First-principles data

At the WC level, PdMo2Hf3 (space group P4/mmm, no. 123) (keeping the Nb3Mo2Pd lattice) shows a near-Fermi-level density of states (DOS, window half-width ≈ 0.2 eV) of 0.864 states/eV per atom.